Task: estimate the r2SCAN+rVV10 result for a surface Hf atom (bonded to 6 O, and to N of the adsorbate; 1.9 Å below the adsorbate-free surface's top heavy atom) beside intact adsorbed Hf(NMe2)4 on hydroxylated monoclinic HfO2(-111), with 2.3 terminal OH, 2.3 bridging OH and 2.3 H2O per nm² (coverage 0.76 per nm²) (remark: at best metastable, as a reacted form is lower; a bond of the surface opens).
Answer: smallest bonded Hf–O distance 2.06 Å, length of the longest hafnium–oxygen bond 2.22 Å and length of the Hf-N bond to the adsorbed species 2.40 Å